Calculated properties

r²SCAN+rVV10 run on a-SiO2 carrying 1.4 free OH nm⁻², ligand transfer O* + BF3 → O-BF2* + F*, which hands F to a top Si atom (originally bonded to 4 O), 1.45 nm² cell (remark: not checked against measurements; one patch of a glass that a learned potential made; the site is in a strained three-membered ring; the surface is metastable, as it has a lower form) finished: activation barrier (from the adsorbed state) = 0.32 eV, transition-state energy (relative to the separated reactants) = -0.25 eV, reverse barrier = 1.74 eV, overall barrier (largest rise from any state to a later one) = 0.32 eV